Computed values

formula & system & theory & remark & formation energy (charge -1) [eV] \\
\hline
interstitial F in non-crystalline In-Ga oxide of metal ratio In:Ga = 1:1 & site where it relaxes to a fluoride ion in the -1 charge state, d(F–In) = 2.18, 2.23, 2.28 Å, EF = EC, μ_F = ½E(F2) & DD-PBE0 & a learned potential made the glass; not checked against measurements; one site in one model & -3.20 \\